At the LDA (VWN) level, TiSe2 (space group P-3m1) (on the lattice of SnSe2) (remark: doubtful) shows an average DOS within approximately ±0.2 eV of the Fermi level of 0.339 states/eV per atom.

According to r2SCAN, C54 TiSi2 (space group Fddd) (-0.75% uniaxial strain along [100]) has a calculated energy gap of 0.00 eV. In the lab, unstrained TiSi2 (face-centred orthorhombic, Fddd) shows a band gap of 0 eV (a metal, no gap).